DFT results

## GeBi4Te7 in P-3m1, trigonal
r2SCAN+rVV10 results
lattice constant a: 4.367 Å
lattice constant c: 24.27 Å
lab value: a = 4.352, c = 23.925 Å (hexagonal)

## VMo3Se7Te in P3m1, trigonal, substitutional antimony on the selenium site (site 7 of 7), 14.3% Sb
rVV10 results
lattice constant a: 3.381 Å
lattice constant c: 26.98 Å
mean distance from the doped site to its 3 nearest neighbours: 2.907 Å
change in volume per atom: 1.958 %